First-principles data

- RuIn3 (P42/mnm): RPBE atomic volume 23.8 Å³/atom